formula  system  method  remark  result
a-SiO2 (4.1 OH/nm²)  reaction O-H* + O-Al(OiPr)2* → (O)2Al(OiPr)* + iPrOH (later ligand exchange; following O-H* + Al(OiPr)3 → O-Al(OiPr)2* + iPrOH; the grafted Al is bonded to one O and one OH of the surface), lateral cell size 1.45 nm²  HSE06-D3(BJ)//r2SCAN+rVV10 with a ωB97M-V cluster correction  not checked against measurements; one patch of a glass that a learned potential made  reaction energy to the separated products 1.67 eV; surface reaction energy before desorption of the gaseous product -0.21 eV; energy cost of releasing the product molecule from the surface into the gas phase 1.88 eV
initially bare amorphous HfO2, then modified (O replaced by 2 Cl: 2.5 per nm²)  recoil ejection of HfCl4 from the surface, kick along the outward normal to the group HfCl4 as a whole with ligands that it shared with its neighbours, which has 2 Hf-O and 4 Cl-Hf bonds to the surface and whose Hf lies 2.38 Å below the highest atom, 1.19 nm² cell at 0 K, one trajectory after a recoil of 12.88 eV  r2SCAN molecular dynamics  may be off, as the trajectory didn't conserve energy well; a learned potential made the glass  HfCl4 displacement along the outward normal at t = 20.04 fs 0.54 Å; HfCl4 displacement along the outward normal at t = 41.04 fs 1.01 Å; HfCl4 displacement along the outward normal at t = 71.04 fs 1.54 Å; HfCl4 displacement along the outward normal at t = 107.04 fs 2.02 Å; HfCl4 displacement along the outward normal at t = 155.04 fs 2.52 Å; HfCl4 displacement along the outward normal at t = 215.04 fs 3.00 Å